Simulation summary

formula & space group & method & result \\
\hline
TiPt & P2$_1$/m & DFT (r2SCAN) & intraband plasma frequency 3.86 eV; root-mean-square Fermi velocity 3.79 ×10⁵ m/s; ρλ 13.5 ×10⁻¹⁶ Ω m²; smallest principal plasma frequency 3.20 eV; ħω_p (max) 4.68 eV; resistivity–mean free path product along the best axis 9.43 ×10⁻¹⁶ Ω m² \\
Hf2FeP & P21/m & DFT (r2SCAN) & K$_0$ 155 GPa \\
Li$_3$Sc$_2$NpSe$_6$ & C2/m & DFT (r2SCAN) & net spin moment 0.00 μB/atom \\
K4Pa3NpO12 & Im-3m & r²SCAN shifted to the HSE06 gap & long-wavelength refractive index 1.94; clamped-ion dielectric permittivity ε(∞) 3.75; index of refraction n for 589 nm light 1.98; V$_d$ 33; energy at which direct absorption first reaches 1 per micrometre 4.33 eV; theoretical onset energy in excess of the band gap E$_g$ 1.12 eV \\
YbSe$_4$Br$_6$ & P-1 & r²SCAN+rVV10 & shortest Se–Se bond length 2.34 angstrom; d$_{NN}$(Yb–Br) 2.75 angstrom \\
Ta$_4$GaGeC$_2$ & P-6m2 & DFT (r2SCAN) & Ge 4s electron count per atom (filled states) 1.3; occupied Ge 4s band center relative to the Fermi level -9.39 eV; Ge 4p electron count per atom (filled states) 2.9; occupied Ge 4p band center relative to the Fermi level -3.69 eV; C 2p electron count per atom (filled states) 3.3; occupied C 2p band center relative to the Fermi level -5.26 eV \\
KNaGeO$_3$ & Pna2$_1$ & DFT (r2SCAN) & K 3p electron count per atom (filled states) 6.0; band center ε_3p − E$_{VBM}$ of occupied K states -11.81 eV; Ge 4s electron count per atom (filled states) 0.6; band center ε_4s − E$_{VBM}$ of occupied Ge states -6.58 eV; Ge 4p electron count per atom (filled states) 1.0; band center ε_4p − E$_{VBM}$ of occupied Ge states -3.44 eV \\
Cs$_2$GaH$_3$P$_4$O$_{14}$ & P2$_1$/c & DFT (r2SCAN) & m*$_h$,b 6.7 m_0; effective mass of holes at an angle of 24° to [101] 13 m_0; effective mass of holes at 31° to the a-axis 24 m_0 \\
CaPd$_9$Bi$_2$ & P4/mmm & DFT (r2SCAN) & formation energy from the elements -0.34 eV atom⁻¹ \\
YCo$_2$Al$_3$ & Imma & DFT (r2SCAN) & Y 4d projected DOS at the Fermi level (states/eV per Y atom) 0.70; Co 3d projected DOS at the Fermi level (states/eV per Co atom) 0.69; Al 3p projected DOS at the Fermi level (states/eV per Al atom) 0.24 \\
C₄H₁₂N₂O₈SeU & C2/m & r²SCAN+rVV10 & electron density-of-states effective mass 40 m_0; N$_c$ at 300 K 6.3e+21 cm^-3; energy offset of the second conduction band from the first 0.00 eV; hole effective mass m$_p$* 10 m_0; DOS effective mass m*$_{DOS}$ (holes) 7.4 m_0; valence-band effective DOS at 300 K 5.1e+20 cm^-3 \\
TlHg$_2$PaCl$_6$ & Fm-3m & r²SCAN+rVV10 & electric field gradient V$_{zz}$ at Tl 0.00 ×10²¹ V/m²; electric field gradient V$_{zz}$ at Hg 0.00 ×10²¹ V/m²; electric field gradient V$_{zz}$ at Pa 0.00 ×10²¹ V/m²; electric field gradient V$_{zz}$ at Cl 5.79 ×10²¹ V/m²; EFG asymmetry parameter η at the Cl site 0.00; size of the Cl NMR quadrupolar coupling C$_Q$ 11.4 MHz \\
NaSr$_2$YSe$_4$ & P2/m & r²SCAN+rVV10 & d$_{NN}$(Y–Se) 2.86 angstrom; d$_{NN}$(Na–Se) 2.96 angstrom; d$_{NN}$(Sr–Se) 3.04 angstrom \\
RuCu$_2$Zn$_8$ & C2/m & DFT (r2SCAN) & net magnetization 0.039 T; spin polarization at the Fermi level 8 % \\
InF & P4/nmm & r²SCAN+rVV10 & 450 nm reflectance 45 %; 550 nm reflectance 46 %; 633 nm reflectance 36 %; 650 nm reflectance 35 % \\
Rb2AgPu3O12 & R-3m & DFT (r2SCAN) & effective mass of electrons 2.10 m_0 \\